| crystal | space group | method | mean electron effective mass [electron masses] |
|---|---|---|---|
| Mn2SnSeS3 | Amm2, orthorhombic | r2SCAN+rVV10 | 0.43 |
| TeS2 | C2 | r²SCAN | 1.02 |
| HgGa4As4Se | R3m | r2SCAN+rVV10 | 0.05 |
| Lu2CI2 | R-3m, rhombohedral | r2SCAN+D4 | 0.49 |
| La2GeI2 | R-3m, rhombohedral | r2SCAN+D4 | 0.51 |
| CsSnCl3 | R-3c, rhombohedral | r2SCAN+rVV10 | 0.39 |
| AuAlTe2 | Ibam, orthorhombic | r2SCAN+D4 | 0.27 |
| MnGeTe2 | Pm, monoclinic | r2SCAN+rVV10 | 0.19 |